DFT results

HfO2 [P42/nmc] by r2SCAN (remark: doubtful: it includes the strain energy of another functional's geometry) -> energy relative to the P21/c structure 48.91 meV/atom